Calculations on an O atom (bonded to 2 In and 1 Zn; 3.81 Å from the defect) at interstitial H (charge -1; as a hydroxyl; nearest metals Zn at 2.3 Å, Zn at 2.4 Å, Zn at 2.4 Å, In at 2.7 Å and Zn at 2.8 Å) in a-InZnO (In:Zn = 1:3) with LAK on r2SCAN geometries (remark: such values missed their lab check; a learned potential made the glass; it may ionize in a larger cell; metals trap two of the electrons, and in HSE06 such forms are almost never as stable as charge +1; includes a lasting rearrangement of the glass) yield a C_Q (e²qQ/h) of ¹⁷O of -3.70 MHz.
With HSE06 on r2SCAN geometries, we obtain for an O atom (bonded to 3 In and 1 Ga at 1.93 to 2.28 Å) in amorphous In-Ga-Zn oxide (In:Ga:Zn = 4:1:1) (defect-free, quenched sample 6) (remark: such values missed their lab check; a learned potential made the glass; the sign means little, as η is near 1) a C_Q (e²qQ/h) of ¹⁷O of 2.30 MHz.
Calculations on an O atom (bonded to 1 Ga and 3 Zn at 1.87 to 2.10 Å) in amorphous In-Ga-Zn oxide (In:Ga:Zn = 2:1:3) (defect-free, quenched sample 3) with HSE06 on r2SCAN geometries (remark: such values missed their lab check; a learned potential made the glass) yield a C_Q (e²qQ/h) of ¹⁷O of -2.86 MHz.
With r2SCAN, we obtain for an O atom (bonded to 3 In; to 3 In and 1 Ga without the defect; 2.95 Å from the defect) at an O vacancy holding one H (charge +1; as H on metal; the missing O was bonded to 4 In; nearest metals In at 2.2 Å, In at 2.4 Å, In at 2.6 Å, In at 2.7 Å and Ga at 2.9 Å) in amorphous In-Ga oxide (In:Ga = 3:1) (remark: such values missed their lab check; a learned potential made the glass) a C_Q (e²qQ/h) of ¹⁷O of -3.17 MHz and an electric-field-gradient (EFG) asymmetry η of 0.88.
Calculations on an O atom (bonded to 3 In and 1 Zn; 2.62 Å from the defect) at interstitial H (charge -1; as a hydroxyl; nearest metals Zn at 2.3 Å, Zn at 2.4 Å, Zn at 2.7 Å, In at 2.7 Å and In at 3.0 Å) in a-InZnO (In:Zn = 2:1) with LAK on r2SCAN geometries (remark: such values missed their lab check; a learned potential made the glass; it may ionize in a larger cell; metals trap two of the electrons, and in HSE06 such forms are almost never as stable as charge +1) yield a C_Q (e²qQ/h) of ¹⁷O of 2.25 MHz.
Calculations on an O atom (bonded to 3 In and 1 Ga; to 2 In and 1 Ga without the defect; 3.55 Å from the defect) at interstitial H (charge -1; as a hydroxyl; nearest metals Ga at 2.3 Å, In at 2.8 Å, In at 2.8 Å, In at 2.9 Å and Ga at 2.9 Å) in amorphous InGaZnO_x (In/Ga/Zn molar ratio 2/3/1) with r2SCAN (remark: such values missed their lab check; a learned potential made the glass; metals trap two of the electrons, and in HSE06 such forms are almost never as stable as charge +1; includes a lasting rearrangement of the glass) yield a C_Q (e²qQ/h) of ¹⁷O of 1.92 MHz and an electric-field-gradient (EFG) asymmetry η of 0.81.
With r2SCAN, we obtain for an O atom (bonded to 4 In; 3.77 Å from the defect) at interstitial H (charge +1; as a hydroxyl; nearest metals Ga at 2.4 Å, In at 2.8 Å, Ga at 2.8 Å, In at 3.0 Å and Ga at 3.1 Å) in a-InGaO (In:Ga = 1:2) (remark: such values missed their lab check; a learned potential made the glass) a C_Q (e²qQ/h) of ¹⁷O of 4.39 MHz and an electric-field-gradient (EFG) asymmetry η of 0.17.
With r2SCAN, we obtain for an O atom (bonded to 3 Ga at 1.86 to 2.01 Å) in amorphous Ga2O3 (defect-free, quenched sample 5) (remark: such values missed their lab check; a learned potential made the glass) a C_Q (e²qQ/h) of ¹⁷O of 6.97 MHz and an electric-field-gradient (EFG) asymmetry η of 0.16.
With LAK on r2SCAN geometries, we obtain for an O atom (neighbours Ga at 1.81 Å (which has 4 O), Ga at 1.86 Å (5 O), In at 2.35 Å (6 O); 2.6 Å from the defect) at interstitial H (charge -1; as H on metal; nearest metals In at 1.8 Å, In at 1.9 Å, In at 2.7 Å, In at 3.0 Å and Zn at 3.2 Å) in amorphous InGaZnO_x (In/Ga/Zn molar ratio 3/2/1) (remark: such values missed their lab check; a learned potential made the glass; usually not the lowest form at this charge) a C_Q (e²qQ/h) of ¹⁷O of -4.26 MHz and an electric-field-gradient (EFG) asymmetry η of 0.59.
With HSE06 on r2SCAN geometries, we obtain for an O atom (bonded to 4 In at 2.12 to 2.22 Å) in amorphous In2O3 (a-In2O3) (sample 6, generated by quenching, no defect introduced) (remark: such values missed their lab check; a learned potential made the glass; the sign means little, as η is near 1) a C_Q (e²qQ/h) of ¹⁷O of 1.12 MHz.
With r2SCAN, we obtain for an O atom (bonded to 2 Ga and 1 Zn; 2.68 Å from the defect) at an O vacancy holding one H (charge +1; as H on metal; the missing O was bonded to 2 Ga and 2 Zn; nearest metals Ga at 1.8 Å, Ga at 2.1 Å, Zn at 2.4 Å, Zn at 2.4 Å and Zn at 3.5 Å) in a-GaZnO (Ga:Zn = 1:1) (remark: such values missed their lab check; a learned potential made the glass) a C_Q (e²qQ/h) of ¹⁷O of 5.03 MHz and an electric-field-gradient (EFG) asymmetry η of 0.73.
With r2SCAN, we obtain for an O atom (bonded to 2 Ga and 1 Zn at 1.85 to 1.96 Å) in amorphous In-Ga-Zn oxide (In:Ga:Zn = 1:4:1) (defect-free, quenched sample 6) (remark: such values missed their lab check; a learned potential made the glass) a C_Q (e²qQ/h) of ¹⁷O of 4.59 MHz and an electric-field-gradient (EFG) asymmetry η of 0.87.
With r2SCAN, we obtain for an O atom (bonded to 3 Ga; 3.56 Å from the defect) at an O vacancy holding two H (charge +2; as one H on metal and a hydroxyl; the missing O was bonded to 3 Ga; nearest metals Ga at 1.8 Å, Ga at 1.8 Å, Ga at 2.5 Å, Ga at 3.3 Å and Ga at 3.4 Å) in a-GaZnO (Ga:Zn = 5:1) (remark: such values missed their lab check; a learned potential made the glass) a C_Q (e²qQ/h) of ¹⁷O of 4.36 MHz and an electric-field-gradient (EFG) asymmetry η of 0.38.
With r2SCAN, we obtain for an O atom (bonded to 3 In; 3.35 Å from the defect) at interstitial H (charge -1; as H on metal; nearest metals In at 1.9 Å, In at 2.0 Å, Zn at 2.7 Å, Ga at 2.9 Å and In at 3.4 Å) in amorphous In-Ga-Zn oxide (In:Ga:Zn = 3:1:1) (remark: such values missed their lab check; a learned potential made the glass; usually not the lowest form at this charge) a C_Q (e²qQ/h) of ¹⁷O of 3.99 MHz and an electric-field-gradient (EFG) asymmetry η of 0.55.
With r2SCAN, we obtain for an O atom (bonded to 1 In and 3 Zn at 1.99 to 2.18 Å) in a-InZnO (In:Zn = 1:1) (sample 6, generated by quenching, no defect introduced) (remark: such values missed their lab check; a learned potential made the glass) a C_Q (e²qQ/h) of ¹⁷O of 3.33 MHz and an electric-field-gradient (EFG) asymmetry η of 0.74.
With r2SCAN, we obtain for an O atom (bonded to 1 In and 3 Zn; 3.47 Å from the defect) at interstitial H (charge -1; as a hydroxyl; nearest metals Zn at 2.4 Å, Zn at 2.4 Å, In at 2.6 Å, In at 2.7 Å and Zn at 2.7 Å) in amorphous In-Zn oxide (In:Zn = 1:2) (remark: such values missed their lab check; a learned potential made the glass; it may ionize in a larger cell; metals trap two of the electrons, and in HSE06 such forms are almost never as stable as charge +1; includes a lasting rearrangement of the glass) a C_Q (e²qQ/h) of ¹⁷O of -2.94 MHz and an electric-field-gradient (EFG) asymmetry η of 0.47.
With LAK on r2SCAN geometries, we obtain for an O atom (bonded to 1 In and 2 Ga; 3.30 Å from the defect) at an O vacancy (charge 0; the missing O was bonded to 2 In and 1 Ga; nearest metals In at 1.3 Å, In at 1.8 Å, Ga at 2.9 Å, Zn at 3.3 Å and Zn at 3.5 Å) in amorphous In-Ga-Zn oxide (In:Ga:Zn = 1:3:2) (remark: such values missed their lab check; a learned potential made the glass) a C_Q (e²qQ/h) of ¹⁷O of 5.17 MHz.
With HSE06 on r2SCAN geometries, we obtain for an O atom (bonded to 4 Zn; 2.77 Å from the defect) at an O vacancy (charge 0; the missing O was bonded to 1 Ga and 3 Zn; nearest metals Ga at 1.6 Å, Zn at 1.7 Å, Zn at 1.8 Å, Zn at 2.7 Å and Zn at 3.0 Å) in amorphous In-Ga-Zn oxide (In:Ga:Zn = 1:3:6) (remark: such values missed their lab check; a learned potential made the glass) a C_Q (e²qQ/h) of ¹⁷O of -2.94 MHz.
Calculations on an O atom (bonded to 4 Zn; 3.65 Å from the defect) at interstitial H (charge +1; as a hydroxyl; nearest metals Zn at 2.5 Å, Zn at 2.6 Å, Zn at 2.6 Å, Zn at 2.7 Å and Zn at 2.7 Å) in a-GaZnO (Ga:Zn = 1:5) with LAK on r2SCAN geometries (remark: such values missed their lab check; a learned potential made the glass; includes a lasting rearrangement of the glass) yield a C_Q (e²qQ/h) of ¹⁷O of -2.28 MHz.
Calculations on an O atom (bonded to 2 Ga and 1 Zn; 2.63 Å from the defect) (the higher in coupling of 2 such) at an O vacancy with one H 3.7 Å away (charge -1; as H on metal; the missing O was bonded to 2 Ga and 1 Zn; the metals nearest to the vacant site are Zn at 1.4 Å, In at 1.9 Å, Zn at 2.3 Å, Ga at 3.0 Å and Zn at 3.3 Å) in amorphous InGaZnO_x (In/Ga/Zn molar ratio 1/1/2) with r2SCAN (remark: such values missed their lab check; a learned potential made the glass; metals trap two of the electrons, and in HSE06 such forms are almost never as stable as charge +1) yield a C_Q (e²qQ/h) of ¹⁷O of 6.17 MHz and an electric-field-gradient (EFG) asymmetry η of 0.63.
Calculations on an O atom (bonded to 3 In and 1 Ga; 3.66 Å from the defect) at interstitial H (charge +1; as a hydroxyl; nearest metals In at 2.3 Å, In at 2.6 Å, In at 2.7 Å, In at 2.7 Å and Ga at 3.0 Å) in a-InGaO (In:Ga = 2:1) with HSE06 on r2SCAN geometries (remark: such values missed their lab check; a learned potential made the glass; the sign means little, as η is near 1) yield a C_Q (e²qQ/h) of ¹⁷O of -3.19 MHz.
With HSE06 on r2SCAN geometries, we obtain for an O atom (bonded to 3 Ga at 1.82 to 1.99 Å) in amorphous In-Ga oxide (In:Ga = 1:5) (defect-free, quenched sample 8) (remark: such values missed their lab check; a learned potential made the glass) a C_Q (e²qQ/h) of ¹⁷O of 5.18 MHz.
Calculations on an O atom (bonded to 3 In at 2.02 to 2.16 Å) in amorphous InGaZnO_x (In/Ga/Zn molar ratio 10/1/1) (sample 7, generated by quenching, no defect introduced) with HSE06 on r2SCAN geometries (remark: such values missed their lab check; a learned potential made the glass; the sign means little, as η is near 1) yield a C_Q (e²qQ/h) of ¹⁷O of 5.42 MHz.
Calculations on an O atom (bonded to 1 Ga and 3 Zn; 3.42 Å from the defect) at interstitial H (charge +1; as a hydroxyl; nearest metals Zn at 2.3 Å, Zn at 2.5 Å, Ga at 2.6 Å, Zn at 2.8 Å and Zn at 2.9 Å) in a-GaZnO (Ga:Zn = 1:2) with r2SCAN (remark: such values missed their lab check; a learned potential made the glass) yield a C_Q (e²qQ/h) of ¹⁷O of -2.87 MHz and an electric-field-gradient (EFG) asymmetry η of 0.74.
Calculations on an O atom (neighbours Zn at 1.90 Å (which has 4 O), Zn at 1.93 Å (4 O), Zn at 2.02 Å (4 O), Zn at 2.15 Å (5 O); 2.83 Å from the defect) at interstitial H (charge -1; as H on metal; nearest metals Zn at 1.6 Å, Zn at 1.8 Å, Zn at 2.2 Å, Zn at 3.3 Å and Zn at 3.3 Å) in a-InZnO (In:Zn = 1:5) with r2SCAN (remark: such values missed their lab check; a learned potential made the glass; usually not the lowest form at this charge; includes a lasting rearrangement of the glass) yield a C_Q (e²qQ/h) of ¹⁷O of -2.52 MHz and an electric-field-gradient (EFG) asymmetry η of 0.68.
With LAK on r2SCAN geometries, we obtain for an O atom (bonded to 1 In and 2 Ga; 2.77 Å from the defect) at interstitial H (charge +1; as a hydroxyl; nearest metals Ga at 2.4 Å, Ga at 2.4 Å, Zn at 2.6 Å, Zn at 2.7 Å and In at 2.8 Å) in amorphous InGaZnO_x (In/Ga/Zn molar ratio 1/2/1) (remark: such values missed their lab check; a learned potential made the glass) a C_Q (e²qQ/h) of ¹⁷O of 4.26 MHz.
Calculations on an O atom (bonded to 2 In and 1 Ga; 3.55 Å from the defect) at interstitial H (charge +1; as a hydroxyl; nearest metals Ga at 2.3 Å, In at 2.5 Å, Zn at 2.5 Å, In at 2.8 Å and In at 3.4 Å) in amorphous InGaZnO4 (a-InGaZnO4) with HSE06 on r2SCAN geometries (remark: such values missed their lab check; a learned potential made the glass; includes a lasting rearrangement of the glass) yield a C_Q (e²qQ/h) of ¹⁷O of 5.25 MHz.
With r2SCAN, we obtain for an O atom (bonded to 2 In and 1 Ga at 1.82 to 2.18 Å) in amorphous InGaZnO_x (In/Ga/Zn molar ratio 2/1/2) (sample 6, generated by quenching, no defect introduced) (remark: such values missed their lab check; a learned potential made the glass) a C_Q (e²qQ/h) of ¹⁷O of 4.67 MHz and an electric-field-gradient (EFG) asymmetry η of 0.41.